{"formula": "Bi2As2STe5", "sg": "R3m", "xc": "rVV10", "formation energy per atom [eV/atom]": -0.1}
{"formula": "FeNiZn2", "sg": "P4/mmm", "xc": "SevenNet-0 (machine-learned potential)", "remark": "doubtful: it relaxed to a cell whose proportions differ from the given one's by over 8%", "formation energy per atom [eV/atom]": -0.1}
{"formula": "ordered AlP0.5As0.5", "sg": "#11", "xc": "GGA-PBEsol", "formation energy per atom [eV/atom]": -0.2}
{"formula": "Ba4Sn3O10", "sg": "#139", "xc": "LAK", "remark": "doubtful: it includes the strain energy of another functional's geometry", "formation energy per atom [eV/atom]": -2.6}
{"formula": "SrCa3Rh4Sn4", "sg": "#107", "xc": "r2SCAN+D3(BJ)-ATM", "formation energy per atom [eV/atom]": -0.7}
{"formula": "MgAu2SnSe3Te", "sg": "#8", "xc": "GGA-PBEsol", "formation energy per atom [eV/atom]": -0.3}
{"formula": "PtPdCu6", "sg": "#123", "xc": "HSE", "formation energy per atom [eV/atom]": -0.2}
{"formula": "Ag2HgI4 (silver mercury iodide)", "sg": "#111", "xc": "GGA-PBEsol", "formation energy per atom [eV/atom]": -0.4}